| formula | space group | case | functional | remark | result |
|---|---|---|---|---|---|
| adsorbate-free Pt(111) surface | - | ordered monolayer of the phosphonic acid C12H27O3P (R-PO(OH)2 → RPO3H* + ½ H2, R = dodecyl) | rev-vdW-DF2 | not checked against measurements; a small difference, which magnifies errors | differential reaction energy per molecule from 3.75 to 4.28 molecules/nm² (negative = favorable) -1.1 eV |
| gaseous Sn(C5H8NS2)(tBu)2Cl (C5H8NS2 has SMILES S=C([S-])N1CCCC1) | - | from the crystal with space group P21/c, 8 formula units per primitive cell, an ordered model of a disordered crystal | rev-vdW-DF2 | - | dipole moment μ 6.63 D; average tin–chlorine bond length 2.476 Å; average tin–sulfur bond length 2.679 Å; average tin–carbon bond length 2.231 Å |
| tetragonal Ta2Si | I4/mcm | single additional Ta atom, occupying a Si site after displacing its Si atom | DFT-r2SCAN | - | ΔV_rel, 192-site supercell 27.9 Å3; distance from the point-defect atom to the closest silicon atom 2.49 Å; Bader charge on the Ta point-defect atom -0.19 e |
| near-interfacial O_i defect in a SiO2/Si3N4 stack | - | 3.0 Å into the amorphous SiO2 from interface 1, bonded to 2 Si at charge 0, bonded to 2 Si at charge -2, Fermi level at the VBM of amorphous Si3N4, against O2 molecules | DFT-r2SCAN | one site in one model; its depth differs with its charge; not checked against measurements | ΔHf (q = -1) 1.96 eV |
| dissociation of adsorbed H2O into adsorbed OH and H on the O-covered, Si-terminated Mo3Si(110) surface (17.7 O nm⁻²) | - | slab area 1.35 × 10⁻¹⁴ cm² per cell | harmonic transition-state theory on rev-vdW-DF2 | this method missed its lab check on clean surfaces' barriers; the layer has a lower arrangement that the search missed; the barrier may be far too high, as the path may not begin at the reactant's lowest pose; the surface itself rearranges; counts from the reactant's rearranged layer; the top may be too high, as its layer is in a higher form than the reactant's; may include a further rebuilding of the surface; only an estimate, as no saddle converged; may be too fast, as any rise to the separated fragments isn't counted | log10(reaction probability per collision from the gas) at 300 °C, site blocking by the layer ignored -10.6 |
| hexagonal TaB2 | P6/mmm | vacancy-assisted indium migration, substituting for Ta, as a complex with a vacant Ta site | PBEsol on r2SCAN geometries | not checked against measurements; activation energies built on it missed their lab check | migration barrier within the (001) plane 5.93 eV; upper bound on the barrier to 3D long-range migration, Em 8.40 eV; highest transition-state energy among the impurity hops, referenced to the ground-state impurity–vacancy complex 0.86 eV |
| substitutional Ni at the Rh site of the Σ5 (310)[001] symmetric tilt grain boundary in CsCl-type RhAl | - | solute on the Rh site 1.3 Å away from the interface plane, boundary area of 0.84 nm² per solute atom | DFT-r2SCAN | not checked against measurements | segregation energy relative to a substitutional site in bulk RhAl (negative = favorable segregation) -0.62 eV |
| dried amorphous SiO2 surface with strained, exposed Si and a free OH density of 1.4 nm⁻² | - | C atom (bonded to 2 H, N and C; one of 4 alike) of intact adsorbed Zr(NEtMe)4, surface coverage 0.69 nm⁻² | PBEsol ΔSCF on r2SCAN+rVV10 geometries | its lab check passed, but had no case like this; one small patch, and a learned potential made the glass; the surface is metastable, as it has a lower form; at best metastable, as a reacted form is lower | BE(C 1s) relative to E_vac of the surface prior to adsorption (single-line experimental calibration) 291.19 eV |